First-principles data

Ga2GeS4 [Cccm, #66] / r2SCAN / quadrupole coupling size (Ga) 15.4 MHz / highest NQR line (Ga) 8.12 MHz
Fe14RuIr [Cmmm] / r2SCAN / plasma frequency 4.73 eV / rms Fermi velocity 3.93 ×10⁵ m/s / resistivity times mean free path 10.1 ×10⁻¹⁶ Ω m² / lowest plasma frequency 4.28 eV / highest plasma frequency 5.03 eV / resistivity times mean free path along best axis 8.31 ×10⁻¹⁶ Ω m²
Zr3NiIr2InGa2 [Amm2, #38] / r2SCAN / states at the Fermi level per eV per atom of its element (Ga 4p) 0.30
YCu3Te3 [Pnnm] / r2SCAN shifted to the HSE06 gap / refractive index at 589 nm (along a) 4.00 / refractive index at 589 nm (along b) 4.04 / refractive index at 589 nm (along c) 3.92